When electrons in the conduction band of orthorhombic ErPdP (erbium palladium phosphide) (Pnma, #62) is calculated with r²SCAN with spin–orbit coupling (remark: The undoped crystal's own electrons and holes change the coefficient by 10 μV/K or more up to 10²⁰ per cm³ at 300 K, up to 10²⁰ at 600 K and up to 10²⁰ at 900 K, and the second set's often at heavier doping and lower temperature too. Those values hang on the overlap, and on giving electrons and holes the same relaxation time. r2SCAN can close a real gap. In the DFT code and without spin-orbit coupling, HSE06 gives these bands no gap), the Seebeck coefficient at 900 K and a carrier concentration of 1e+18 cm⁻³ is -35 μV/K, the Seebeck coefficient at 900 K and a carrier concentration of 1e+19 cm⁻³ is -40 μV/K, the Seebeck coefficient at 900 K and a carrier concentration of 1e+20 cm⁻³ is -88 μV/K and the Seebeck coefficient at 900 K and a carrier concentration of 1e+21 cm⁻³ is -107 μV/K.